gaseous NHEt (name: ethylaminyl radical) was studied in CCSD(T)//ωB97X-D3(BJ), where its adiabatic electron affinity equals 0.59 eV. Within PBE0-D3(BJ)//ωB97X-D3(BJ), gaseous (CH2SiCl2)2 (name: 1,1,3,3-tetrachloro-1,3-disilacyclobutane) (remark: this method's mean absolute error is over its lab check's limit) is found to have an adiabatic electron affinity of 0.67 eV. gaseous S(NEtMe) (name: (ethylmethylamido)sulfur) was studied in ωB97M-V//ωB97X-D3(BJ) (remark: not checked against measurements), where its adiabatic electron affinity equals 1.21 eV. Within ωB97M-V//ωB97X-D3(BJ), gaseous SiF3(NH2) (name: aminotrifluorosilane) (remark: not checked against measurements; the ion is at best metastable; a dipole-bound anion wouldn't show in this basis) is found to have an adiabatic electron affinity of -0.84 eV.